r2SCAN+rVV10 run on trigonal Cl9 Cs2 Rb1 Sb2 (space group P-3m1) finished: mean Bader basin volume V_Bader of Cs = 37.8 Å^3, mean Bader basin volume V_Bader of Rb = 31.8 Å^3, mean Bader basin volume V_Bader of Sb = 18.0 Å^3, mean Bader basin volume V_Bader of Cl = 33.2 Å^3
r2SCAN+rVV10 run on orthorhombic Rh2 Sb3 Sr3 (space group Cmcm) finished: mean Bader basin volume V_Bader of Sr = 19.9 Å^3, mean Bader basin volume V_Bader of Rh = 25.7 Å^3, mean Bader basin volume V_Bader of Sb = 33.1 Å^3
r2SCAN run on orthorhombic Al4 Fe5 Mn1 (space group Pmm2) finished: mean Bader basin volume V_Bader of Mn = 12.6 Å^3, mean Bader basin volume V_Bader of Fe = 15.4 Å^3, mean Bader basin volume V_Bader of Al = 9.7 Å^3
r2SCAN run on rhombohedral Ba1 Cu1 F6 (space group R-3m) finished: mean Bader basin volume V_Bader of Ba = 22.4 Å^3, mean Bader basin volume V_Bader of Cu = 6.3 Å^3, mean Bader basin volume V_Bader of F = 13.4 Å^3
r2SCAN run on monoclinic K2 O4 Rb2 Ru1 (space group C2/m) finished: mean Bader basin volume V_Bader of Rb = 25.9 Å^3, mean Bader basin volume V_Bader of K = 19.6 Å^3, mean Bader basin volume V_Bader of Ru = 17.4 Å^3, mean Bader basin volume V_Bader of O = 17.1 Å^3
r2SCAN run on Ba2HfVS6 (space group Fm-3m) finished: mean Bader basin volume V_Bader of Ba = 26.1 Å^3, mean Bader basin volume V_Bader of Hf = 11.8 Å^3, mean Bader basin volume V_Bader of V = 8.9 Å^3, mean Bader basin volume V_Bader of S = 26.2 Å^3
r2SCAN run on orthorhombic Fe2 In1 Zr2 (space group Cmmm) finished: mean Bader basin volume V_Bader of Zr = 15.8 Å^3, mean Bader basin volume V_Bader of Fe = 16.8 Å^3, mean Bader basin volume V_Bader of In = 26.1 Å^3
r2SCAN run on tetragonal Ga2 Ir1 La1 Pt1 (space group P4/nmm) finished: mean Bader basin volume V_Bader of La = 20.8 Å^3, mean Bader basin volume V_Bader of Ir = 21.9 Å^3, mean Bader basin volume V_Bader of Pt = 25.7 Å^3, mean Bader basin volume V_Bader of Ga = 13.7 Å^3
r2SCAN+U run on Na3Li3Fe2F12 (space group Ia-3d) finished: mean Bader basin volume V_Bader of Na = 8.2 Å^3, mean Bader basin volume V_Bader of Li = 2.9 Å^3, mean Bader basin volume V_Bader of Fe = 7.2 Å^3, mean Bader basin volume V_Bader of F = 15.4 Å^3
r2SCAN run on Sc2CrC2 (space group C2/m) finished: mean Bader basin volume V_Bader of Sc = 10.6 Å^3, mean Bader basin volume V_Bader of Cr = 15.7 Å^3, mean Bader basin volume V_Bader of C = 15.4 Å^3
r2SCAN run on tetragonal Ba2 In3 Mg1 Pt4 (space group P-4m2) finished: mean Bader basin volume V_Bader of Ba = 26.2 Å^3, mean Bader basin volume V_Bader of Mg = 7.5 Å^3, mean Bader basin volume V_Bader of Pt = 30.5 Å^3, mean Bader basin volume V_Bader of In = 20.2 Å^3
r2SCAN run on cubic Cr1 V2 W1 (space group F-43m) finished: mean Bader basin volume V_Bader of V = 10.9 Å^3, mean Bader basin volume V_Bader of W = 19.4 Å^3, mean Bader basin volume V_Bader of Cr = 12.3 Å^3